First-principles data

## Al5InAs5P (No. 8)
DFT-PBE results
hole mass (harmonic mean over directions): 0.230 m_e
shear modulus (Hill average): 38.18 GPa
Young's modulus (Hill average): 96.03 GPa
highest zone-centre vibration of the computed cell: 390.1 cm⁻¹
energy of mixing from In6As5P and Al6As5P in the Cm structure: 7.469 meV/atom
Poisson's ratio (Hill average): 0.258